1. hexagonal Zr<sub>2</sub>InN (P6<sub>3</sub>/mmc), (0001) slab, slab: large: the study of adsorption in BEEF-vdW (on RPBE's structures) standard deviation σ<sub>BEEF</sub> of the binding energy of adsorbed CO 0.28 eV